Calculated properties

| Formula | Symmetry | Theory | mh* (harmonic average over directions) [m_0] |
|---|---|---|---|
| KAg2PO4 | I-42m | r²SCAN+D4 | 1.116 |